DFT results

Compound & Symmetry & Case & Functional & Remark & Result & measured \\
\hline
hexagonal Zr$_{3}$Pt$_{2}$N$_{2}$ & P6$_{3}$/mmc, hexagonal & - & DFT-r2SCAN & - & theoretical band gap 0.00 eV & - \\
PdHf7Ge16O48 & P2 & - & DFT-r2SCAN & - & magnetic moment per atom 0.00 μB/atom & - \\
hexagonal ThNi$_{2}$Ir$_{3}$ & P6/mmm, hexagonal & - & DFT-r2SCAN & - & magnetic moment per atom 0.00 μB/atom & - \\
monoclinic ZrGe$_{7}$O$_{16}$ & P2, monoclinic & - & DFT-HSE06 & - & magnetic moment per atom 0.00 μB/atom & - \\
Cd14SnSe16 & Cm & - & r²SCAN+rVV10 & - & magnetic moment per atom 0.00 μB/atom & - \\
rhombohedral MnTa$_{2}$F$_{12}$ & R-3, rhombohedral & - & optB86b-vdW & the magnetic order is undecided & max. atomic moment 4.20 Bohr magnetons; volume magnetization μ$_{0M}$ 0.27 T; lowest energy among non-FM spin configurations, referenced to FM -1 meV per magnetic atom & - \\
BaPdPtTlIn & P4/nmm & (101) surface & DFT-r2SCAN & - & electron work function 2.66 eV & - \\
Cd4Zn12Se15 & I-43m & neutral Cd vacancy & DFT-r2SCAN & - & total magnetic moment difference (cell with one vacancy minus perfect cell) 0.00 Bohr magnetons & - \\
monoclinic Ag$_{23}$Hg(AsO$_{4}$)$_{7}$(SO$_{4}$) & C2, monoclinic & - & DFT-r2SCAN & - & mass per unit volume 6.64 g/cm^3; ΔE vs. competing phases 29 meV/atom; cohesive energy 3.57 eV/atom & - \\
tetragonal K$_{3}$TlTaO$_{3}$F$_{3}$ & I4mm, tetragonal & - & r²SCAN+rVV10 & - & modulus of rigidity 24 GPa; Young's modulus 64 GPa & - \\
tetragonal Hf$_{15}$Te$_{16}$ & I4mm, tetragonal & - & r²SCAN+rVV10 & - & K$_{0}$ 50 GPa & - \\
(1 0 1)-oriented tetragonal Ba$_{2}$PtScO$_{3}$ surface & P4/nmm, tetragonal & - & DFT-r2SCAN & - & electron work function 1.87 eV & - \\
Li17N6H & P31m & - & DFT-HSE06 & - & theoretical band gap 2.65 eV & - \\
TlIn4Al6IrO18 & P-31m & - & r²SCANh & - & volume 10.7 Å3/atom & - \\
Ti6Hg2O3 & P-3m1 & - & DFT-r2SCAN & - & volume 13.6 Å3/atom & - \\
monoclinic ordered ZnZr$_{0.5}$Ti$_{0.5}$N$_{2}$ & Pc, monoclinic & - & DFT-HSE06 & - & ΔH$_{f}$ -0.99 eV/atom & - \\
merenskyite (PdTe$_{2}$) & - & - & r²SCAN+rVV10 & - & ΔH$_{f}$ -0.35 eV/atom & formation enthalpy = -75.75 kJ/mol (298.15 K, solution calorimetry) \\
PbZrO4 & P2/c & - & DFT-r2SCAN & - & K$_{0}$ 150 GPa & - \\
Sc3Co4Al8 & Fm-3m & - & DFT-r2SCAN & - & ΔH$_{f}$ -0.52 eV/atom & - \\
orthorhombic MnTi$_{4}$GeO$_{12}$ & Cmmm, orthorhombic & - & r²SCAN+U & - & volume 10.1 Å3/atom & - \\
orthorhombic NaTa$_{11}$B$_{4}$Bi$_{2}$ & Pmmm, orthorhombic & - & DFT-r2SCAN & - & ΔH$_{f}$ -0.39 eV/atom & - \\
(10-10)-oriented hexagonal Ti$_{2}$AuO surface & P6$_{3}$/mmc, hexagonal & - & DFT-r2SCAN & - & electron work function 3.72 eV & - \\
monoclinic NiZr$_{2}$N$_{3}$ & P2$_{1}$/m, monoclinic & - & DFT-r2SCAN & - & volume 13.0 Å3/atom & - \\
tetragonal Sr$_{5}$BiP$_{2}$F & I4/mcm, tetragonal & face: (0 0 1) & r²SCAN, with faces that a learned potential relaxed and DFT didn't & - & 5 nm particle formation energy from slabs optimized with a machine learning potential rather than DFT -1.635 eV/atom & - \\
tetragonal Ac$_{2}$SbN & P4/nmm, tetragonal & - & DFT-HSE06 & - & theoretical E$_{g}$ (direct) 0.37 eV; theoretical E$_{gap}$ with SO coupling 0.15 eV & - \\
monoclinic NiMnAl$_{4}$O$_{9}$ & Cc, monoclinic & - & r²SCAN+U & - & theoretical band gap 1.20 eV & - \\
hexagonal NaGa$_{2}$Hf$_{2}$N$_{5}$ & P6$_{3}$mc, hexagonal & - & DFT-r2SCAN & - & volume 12.2 Å3/atom & - \\
orthorhombic NbBBi & Cmcm, orthorhombic & - & DFT-r2SCAN & - & magnetic moment per atom 0.00 μB/atom & - \\
(3 0 -1)-oriented monoclinic Ti$_{2}$Mo$_{2}$N$_{5}$ surface & C2/m, monoclinic & - & DFT-r2SCAN & - & surface energy γ 1.26 J m-2 & - \\
orthorhombic ordered Ba$_{6}$Ga$_{1.5}$Al$_{0.5}$TeO$_{12}$ & Amm2, orthorhombic & - & r²SCAN+rVV10 & - & magnetic moment per atom 0.00 μB/atom & - \\
rhombohedral AlGeTe & R-3m, rhombohedral & temperature: 300, carriers: holes, doping: 19 & AMSET in r²SCAN with spin-orbit coupling & - & hole mobility at room temperature (AMSET) 341 cm²/Vs; S (AMSET, p = 10¹⁹ cm⁻³, T = 300 K) 221 μV/K & - \\
Cs2MgBr2Cl2 & I4/mmm & - & DFT-r2SCAN & - & modulus of rigidity 8 GPa; Young's modulus 21 GPa & - \\